The Si-vacancy pair (Si(Y)–V(Y)) in C-type O₃Y₂ (charge -1, spin 1/2, on the Y site with 6 O at a mean 2.28 Å and the Y site with 6 O at a mean 2.28 Å, about C1 symmetry, nucleus: Y with 6 O at 2.19 to 2.53 Å, 2.19 Å from the atom with the most spin) was studied in DD-PBE0 on HSE06 geometries (remark: this charge is never the stable one; the isotropic part lacks core polarization), where its A_iso(⁸⁹Y) equals 9.22 MHz and its Y-89 axial HFCC b (A∥ = a_iso + 2b) equals 0.05 MHz.